DFT results

compound  system  theory  remark  density of states within about 0.4 eV of the Fermi level [states/eV per atom]
B1 AlAs  Si_As, 1 in 27  r²SCAN  doubtful  0.289